Crystal  Symmetry  Case  Theory  Remark  Result
amorphous SiO2 on monolayer MoS2  -  Mo atom (bonded to 5 S at 2.35 to 2.39 Å; 4.1 Å from the defect's centre; 3.0 Å into the monolayer MoS2 from the other interface) at an S vacancy with added 2 F (charge -1; spin moment 1 μB; 0.7 Å into the monolayer MoS2 from the interface) in a stack  HSE06 ΔSCF on HSE06+D3(BJ) geometries  atoms' shifts narrowly missed their lab check; one small model of the interface; the mean of any spin-split line; includes a wider rearrangement of the stack; atoms move off their sites  Mo 3d CLS referenced to the mean line inside the monolayer MoS2 without the defect -0.75 eV
α-cristobalite SiO2(101) with 4.9 single silanols per nm²  -  reaction O-H* + AlBr3 → O-AlBr2* + HBr (first ligand exchange), 1.63 nm² cell  transition-state theory on rev-vdW-DF2//r2SCAN+rVV10  r2SCAN+rVV10 missed its lab check on barriers; a lower path may exist  log10(k/s⁻¹) from the adsorbed state at 100 °C 4.2; log10(k/s⁻¹) from the adsorbed state at 200 °C 5.8; log10(k/s⁻¹) from the adsorbed state at 300 °C 6.9; log10(k/s⁻¹) from the adsorbed state at 400 °C 7.6
product complex of the gas-phase ligand exchange RhF6 + SiH3N(CH3)2 → Rh(N(CH3)2)F5 + SiH3F  -  quartet  PBE0-D3(BJ)//ωB97X-D3(BJ)  not checked against measurements  relative enthalpy ΔH at 298 K (isolated reactants taken as zero) -341.1 kJ mol⁻¹
isolated Ti adatom on Cu(111) under 1.5% biaxial compressive strain  -  -  r2SCAN+rVV10  this method missed its lab check on metal adatoms  Eb of the adatom relative to the free atom (negative = bound) -3.402 eV
Nb2N (diniobium nitride)  No. 162  potassium impurity atoms dissolved, rich limits set by the pure elements or spontaneous vacancies, ignoring other compounds  RPBE on r2SCAN geometries  the same calculation in r2SCAN missed its lab check  activation energy for Nb-vacancy-mediated diffusion at equilibrium under Nb-rich conditions, referenced to the most stable site 5.45 eV; activation energy for Nb-vacancy-mediated diffusion at equilibrium under N-rich conditions, referenced to the most stable site 4.23 eV
isolated S adatom on clean β-Si3N4(0001)  -  -  r2SCAN+rVV10  this method missed its lab check on barriers; the adatom is metastable, as it's lower once it enters or rearranges the surface; it may sink or react before it hops; the surface is metastable, as it has a lower form  adatom migration barrier for hopping in the most favourable direction 1.436 eV
InAs (indium(III) arsenide)  -  point defect Si_In, charge +1  PBEsol (partly with r2SCAN force constants) + T-matrix  not checked against measurements; the defect's scattering is probably a little low; a charged defect's resonance can depend on the cell's size; the host's gap nearly or wholly closes in this functional  lowest-lying phonon scattering resonance frequency, phase-shift derived, sharp or broad 2.4 THz
amorphous In-Ga-O with In:Ga = 1:1  -  O atom (neighbours Ga at 1.90 Å (which has 4 O), Ga at 1.96 Å (4 O), In at 2.13 Å (5 O)), defect-free, quenched sample 8  HSE06 ΔSCF on r2SCAN geometries  not checked against measurements; a learned potential made the glass  EB(O 1s) − ⟨EB(O 1s, defect-free film)⟩ 0.22 eV
Ti  P63/mmc  S trapped at a vacancy, S next to 10 Ti  r2SCAN  -  QTAIM atomic charge q(S) -1.71 e; QTAIM atomic basin volume of S 20.7 Å^3
amorphous Si40O40N18C10H14 cell representing SiOCN with 11 at.% H  -  reaction Si-N + CH3OH → Si-OCH3 + H-N of one molecule with one Si-N bond, at one 1.72 Å bond picked for a low transition state, with the attacked Si bonded to 1 O and 3 N, and the leaving N to 1 H and 2 Si at angles of 116° and 116° to the bond, in the product  r2SCAN+rVV10  the glass is a bond-switching model; the attacked bond doesn't fully break  QTAIM charge of the attacked Si center 3.16 e; q_Bader(leaving N) -1.71 e; QTAIM charge of the molecule's O atom -1.38 e; partial charge (Bader) on the transferred H 0.48 e
TS of water-induced Ge–Si bond cleavage in GeH2F–SiH3, a SiGe cluster model, in aqueous solution  -  3 further explicit waters, in pure water, direct path with no adduct; at this point: Ge-O forms, Ge-Si breaks and 3 H transfers  ωB97M-V/SMD//B3LYP-D4  -  WBI of the Ge–Si bond to the leaving group 0.22; intrinsic atomic orbital partial charge on the central germanium atom 1.17 e; IAO charge on the leaving Si -0.18 e; Wiberg bond index of the forming Ge–O bond 0.73
wurtzite ZnO doped with 50% Ca on the cation sites  -  stress-free, one quasi-random Zn24Ca24O48 cell, single domain  LDA  the same calculation in r2SCAN+rVV10 missed its lab check  effective piezoelectric coefficient d33,f of a clamped film along c 24.87 pm/V
adsorbed CH2OH on Mo(110) with preadsorbed C6H6 at 1.7 per nm²  -  1.75 nm² cell  RPBE//rev-vdW-DF2  the same calculation in rev-vdW-DF2 missed its lab check on clean surfaces  reaction energy to form it from the gases CH4, H2O and H2 1.55 eV
amorphous In-Zn-O with In:Zn = 1:1  -  In atom (bonded to 5 O; 3.18 Å from the defect) at interstitial H (charge +1; as a hydroxyl; nearest metals Zn at 2.5 Å, Zn at 2.6 Å, Zn at 2.6 Å, In at 2.6 Å and In at 2.8 Å)  HSE06 on r2SCAN geometries  such values missed their lab check, which had only other elements; a learned potential made the glass  quadrupole coupling constant C_Q of ¹¹⁵In -152 MHz
near-interface V_Ga at HfO2/GaN(0001)  -  1.6 Å into the GaN from interface 2, the N face, (000-1), of GaN against HfO2, at a site bonded to 4 N  HISS  one site in one model; includes a wider rearrangement of the stack; not converged with the cell's size; the same calculation in HSE06 missed its lab check  Et − Ev (+2/+1), GaN 1.74 eV; Et − Ev (+1/0), GaN 2.16 eV; Et − Ev (0/-1), GaN 2.76 eV; Et − Ev (-1/-3), GaN 2.97 eV
InAl3P4  P-43m  Au on Al's site, an ordered alloy  HSE06  -  highest stable charge state 1 e; lower end of the stable charge-state range -2 e
interstitial-type Ga defect near the boundary of non-crystalline HfO2 on non-crystalline In3GaZn2O8  -  3.5 Å into the amorphous HfO2 from interface 1, bonded to 5 O at charge +3, bonded to 1 Hf + 3 O at charge +1  HSE06  one site in one model; one charge is only metastable; not converged with the cell's size; this method missed its lab check; includes rebonding  charge transition level above the a-In3GaZn2O8 VBM for +1 → +2, at the fixed geometry of the initial charge state 0.80 eV; relaxation energy after the vertical transition from charge +1 to +2 1.47 eV; configuration-coordinate difference ΔQ between the +2 and +1 charge states 6.6 amu^½ Å
m-hafnia  -  Ti_Hf-Y_Hf pair, charge 0, spin 1/2, about C1 symmetry, nucleus: O with 3 Hf at 2.04 to 2.15 Å, 2.69 Å from the atom with the most spin  HSE06  a lower, rearranged state exists  ¹⁷O principal hyperfine coupling constant (smallest in magnitude) 0.93 MHz; ¹⁷O principal hyperfine coupling constant (middle by magnitude) 1.05 MHz; ¹⁷O A-tensor eigenvalue of largest magnitude -16.2 MHz; core correction A1c to the ¹⁷O Fermi-contact hyperfine coupling 4.64 MHz
third intermediate in the aqueous cleavage of the Mo-O bond of MoO2(OH)-OMoO2OH (a cluster model of MoO3) by H2O2 (keeping its O-O bond)  -  3 further explicit waters, etchant at 1 mol/L, a path on which the metal first binds the new group; at this point: with the bond whole and a new group other than water on the metal  ωB97M-V/SMD//B3LYP-D4  -  WBI of the Mo–O bond to the leaving group 0.54; intrinsic atomic orbital partial charge on the central molybdenum atom 1.90 e; IAO charge on the leaving O -0.80 e
reaction Al(EtCp)(CH3)* → Al(EtCp)* + CH3* on Al/Ru-terminated RuAl(110)  -  -  rev-vdW-DF2  this method puts whole depositions too far uphill; an adsorbate's ring lies on the surface, and has nearly left its metal  ΔrE for separately adsorbed species 0.24 eV
clean cobalt (0001) surface  -  ordered monolayer of the phosphonic acid C11H26NO3P (R-PO(OH)2 → RPO3H* + ½ H2, R = 11-aminoundecyl), 4.76 molecules per nm², 1 per cell  r2SCAN+rVV10 on rev-vdW-DF2 geometries  this kind of calculation missed its lab check; such changes were mostly too negative  change in work function after coating (Δφ) -2.20 eV
gaseous Si(NMe2)2(NEtMe)  -  name: bis(dimethylamido)(ethylmethylamido)silicon  G0W0@ωB97X-D3(BJ)//ωB97X-D3(BJ)  not checked against measurements  EB of occupied level 13 (numbered from the HOMO, degenerate levels grouped) 14.2 eV; EB of occupied level 14 (numbered from the HOMO, degenerate levels grouped) 14.8 eV; EB of occupied level 15 (numbered from the HOMO, degenerate levels grouped) 15.2 eV; EB of occupied level 16 (numbered from the HOMO, degenerate levels grouped) 15.3 eV; EB of occupied level 17 (numbered from the HOMO, degenerate levels grouped) 15.8 eV; EB of occupied level 18 (numbered from the HOMO, degenerate levels grouped) 16.2 eV
ZrSiO4  I41/amd  F on O's site next to N on O's site, charge -1, spin 1/2, about Cs symmetry, nucleus: O with 1 Si at 1.61 Å and 2 Zr at 2.19 to 2.21 Å, 2.21 Å from the atom with the most spin, mean of 2 alike  PBEsol on HSE06 geometries  this charge is never the stable one; the sign means little, as η is near 1  ¹⁷O NQCC -2.43 MHz
amorphous In-Zn oxide (In:Zn = 1:5)  -  O atom (bonded to 2 In and 2 Zn at 2.00 to 2.23 Å), defect-free, quenched sample 5  r2SCAN  such values missed their lab check; a learned potential made the glass  ¹⁷O C_Q -2.67 MHz; electric field gradient asymmetry parameter 0.69